Simulation summary

With MACE-MPA-0 (machine-learned potential), we obtain for trigonal GaAlCu2O4 (P-3m1, No. 164) a wavenumber of the lowest-lying optical phonon at the Brillouin zone centre (negative if imaginary) of 62.43 cm⁻¹.
With SevenNet-0 (machine-learned potential), we obtain for WTeO6 (P4/mmm) a wavenumber of the lowest-lying optical phonon at the Brillouin zone centre (negative if imaginary) of -108.0 cm⁻¹.
With DFT-PBE, we obtain for BaH2 (Fm-3m) a wavenumber of the lowest-lying optical phonon at the Brillouin zone centre (negative if imaginary) of 512.9 cm⁻¹ and a mean high-frequency relative permittivity of 3.691.
Calculations on hexagonal Al3Ti3C5 (P6_3/mmc, No. 194) with PET-OMAD-S (machine-learned potential) yield a wavenumber of the lowest-lying optical phonon at the Brillouin zone centre (negative if imaginary) of 73.12 cm⁻¹.
With PET-MAD-S 1.6 (machine-learned potential), we obtain for trigonal Mo3Nb2HfN6 (P3m1, No. 156) a wavenumber of the lowest-lying optical phonon at the Brillouin zone centre (negative if imaginary) of 85.42 cm⁻¹.
With PET-OMat-S (machine-learned potential), we obtain for trigonal CrAuTe2 (P-3m1, No. 164) a wavenumber of the lowest-lying optical phonon at the Brillouin zone centre (negative if imaginary) of 32.63 cm⁻¹.
Calculations on orthorhombic TiSi (Cmmm, No. 65) (7.5 GPa) with DFT (LDA) yield a wavenumber of the lowest-lying optical phonon at the Brillouin zone centre (negative if imaginary) of 167.8 cm⁻¹.
With GFN1-xTB (tight binding), we obtain for rhombohedral SiGe (R-3m, No. 166) a wavenumber of the lowest-lying optical phonon at the Brillouin zone centre (negative if imaginary) of 65.08 cm⁻¹.
With MACE-MPA-0+D3(BJ) (machine-learned potential), we obtain for monoclinic MoW3Se5Te3 (Pm, No. 6) a wavenumber of the lowest-lying optical phonon at the Brillouin zone centre (negative if imaginary) of 22.08 cm⁻¹.
With SevenNet-l3i5 (machine-learned potential), we obtain for trigonal Sn3STe2 (P-3m1, No. 164) a wavenumber of the lowest-lying optical phonon at the Brillouin zone centre (negative if imaginary) of -58.95 cm⁻¹.
Calculations on rutile HfO2 with MACE-MPA-0 (machine-learned potential) yield a wavenumber of the lowest-lying optical phonon at the Brillouin zone centre (negative if imaginary) of 96.40 cm⁻¹.
With MACE-MPA-0 (machine-learned potential), we obtain for tetragonal CrZrN2 (P4/mmm, No. 123) (in the unit cell of ZrTiN2) a wavenumber of the lowest-lying optical phonon at the Brillouin zone centre (negative if imaginary) of 121.5 cm⁻¹.